Calculated properties

Task: estimate the r2SCAN+rVV10 result for C₂₅H₂₈O₄ (P1, No. 1).
Answer: electron density of states mass 8.3 m_e, effective density of conduction states at 300 K 6e+20 per cm³, distance to the next conduction band 0.24 eV, hole mass 22 m_e, hole density of states mass 10 m_e and effective density of valence states at 300 K 8.2e+20 per cm³

Task: estimate the r2SCAN result for KVOF₄ (P2₁/c, No. 14).
Answer: electron density of states mass 45 m_e, effective density of conduction states at 300 K 7.7e+21 per cm³, distance to the next conduction band 0.00 eV, hole mass 11 m_e, hole density of states mass 14 m_e and effective density of valence states at 300 K 1.3e+21 per cm³

Task: estimate the r2SCAN+U result for Na₃CoO₃ (P1̄, No. 2).
Answer: electron density of states mass 3.3 m_e, effective density of conduction states at 300 K 1.5e+20 per cm³, distance to the next conduction band of its spin 0.05 eV, hole mass 9.6 m_e, hole density of states mass 13 m_e and effective density of valence states at 300 K 1.1e+21 per cm³

Task: estimate the r2SCAN+rVV10 result for C14H20CoCuN4O12 (P-1).
Answer: electron density of states mass 4.8 m_e, effective density of conduction states at 300 K 2.6e+20 per cm³, distance to the next conduction band of its spin 0.07 eV, distance to the conduction bottom of the other spin 0.08 eV, hole mass 21 m_e and hole density of states mass 11 m_e

Q: What does r2SCAN+U give for MgV₄O₉ (P4/n, No. 85)?
A: The electron density of states mass is 11 m_e, the effective density of conduction states at 300 K is 9e+20 per cm³, the distance to the next conduction band of its spin is 0.07 eV, the hole mass is 22 m_e, the hole density of states mass is 23 m_e and the effective density of valence states at 300 K is 2.8e+21 per cm³.

Task: estimate the r2SCAN+rVV10 result for Ca3Se2S (Immm).
Answer: electron density of states mass 0.99 m_e, effective density of conduction states at 300 K 2.5e+19 per cm³, distance to the next conduction band 0.68 eV, hole mass 0.71 m_e, hole density of states mass 0.79 m_e and effective density of valence states at 300 K 1.8e+19 per cm³

Task: estimate the r2SCAN+rVV10 result for CsOsHBr₆ (P1̄, No. 2).
Answer: electron density of states mass 6.6 m_e, effective density of conduction states at 300 K 4.3e+20 per cm³, distance to the next conduction band of its spin 0.12 eV, hole mass 7.2 m_e, hole density of states mass 8.3 m_e and effective density of valence states at 300 K 6e+20 per cm³

Q: What does r2SCAN give for Ca₃FeN₃ (Cmcm, No. 63)?
A: The electron density of states mass is 7.6 m_e, the effective density of conduction states at 300 K is 5.3e+20 per cm³, the distance to the next conduction band of its spin is 0.00 eV, the hole mass is 1.7 m_e, the hole density of states mass is 3.2 m_e and the effective density of valence states at 300 K is 1.5e+20 per cm³.